Compound; Space group; System; measured; Functional; Remark; ΔE_f [eV atom⁻¹]
Y2TeO6; R-3; -; -; DFT (PBEsol); -; -2.54
C4CrTaTi2; Cmmm, No. 65; -; -; DFT (PBE); -; -0.60
ScLuTa2O8; P2; -; -; SCAN; doubtful: the cell isn't fully relaxed; -3.53
RuCoGeAl; P4mm; -; -; DFT (PBE); -; -0.39
Al2AsInSb2; P3m1, No. 156; -; -; PET-OMat-S (machine-learned potential); -; -0.19
Li5TaS5; C2/m; -; -; DFT (PBE); -; -1.17
Cr4Ge2Pr; P4_2/mnm, No. 136; -; -; DFT (PBE); -; -0.04
AgAu2O4V; C2/c, No. 15; -; -; PBE+U; -; -1.13
SnWSe4; P-6m2; -; -; rev-vdW-DF2; -; -0.22
sodalite-type MgO; -; -; MgO (periclase, Fm-3m): formation enthalpy = -143.84 kcal/mol; r2SCAN meta-GGA; doubtful: it includes the strain energy of another functional's geometry; -2.84
CdPb5S4Se2; Amm2, No. 38; -; -; rev-vdW-DF2; -; -0.52
HfZr3Se8; Cmmm; -; -; DFT (PBE); doubtful: it includes the strain energy of another functional's geometry; -1.00
AlGaMgS4; R3m, No. 160; -; -; r2SCAN meta-GGA; -; -1.08
GeSc4Te7; P-3m1; -; -; DFT-LDA; doubtful: it includes the strain energy of another functional's geometry; -0.98
Ba2GaO6Ta; Fm-3m, No. 225; -; -; DFT-LDA; -; -3.11
Si3C2Ge; P3m1; -; -; MS2; doubtful: it includes the strain energy of another functional's geometry; 0.21
CoTiAl; I4mm; -; -; DFT (PBEsol); -; -0.47
GeIrRuSi; P4mm, No. 99; -; -; MACE-MPA-0 (machine-learned potential); -; -0.32
YScInN3; C2/m; C2/m order with 57% unlike pairs; -; r2SCAN meta-GGA; -; -1.35
Co2N3; P-3m1, No. 164; -; -; DFT (PBEsol); doubtful; 0.36
C3TaTi2; Immm, No. 71; -; -; DFT-LDA; doubtful: it includes the strain energy of another functional's geometry; -0.92
InO6PSr2; Fm-3m, No. 225; -; -; DFT (PBEsol); -; -2.36
Ba2FN; P-3m1, No. 164; -; -; DFT (PBE); -; -1.76
WHfSSe3; P3m1; -; -; rev-vdW-DF2; -; -0.91
MgO3Si; R3c, No. 161; -; MgO3Si (enstatite, Pbca): formation enthalpy = -1549 kJ/mol (298 K); DFT (PBE); -; -2.61
Sc2YAlO6; P-6m2; -; -; DFT (PBEsol); -; -3.31
CaHf2O6Sr; P4/mmm, No. 123; -; -; WC; doubtful: it includes the strain energy of another functional's geometry; -3.57
C2SiSn; P-4m2, No. 115; -; -; MACE-MPA-0 (machine-learned potential); -; 0.29
double perovskite La2MnNiO6; P2_1/c, No. 14; -; -; PBE+U; -; -2.84
BCl4Na; Cmcm, No. 63; -; -; r2SCAN+D3(BJ); doubtful: it includes the strain energy of another functional's geometry; -1.47
BIn5N4P2; P3m1, No. 156; -; -; SevenNet-0+D3(BJ) (machine-learned potential); -; 0.03
AsGa3P2; P3m1, No. 156; -; -; DFT-LDA; -; -0.39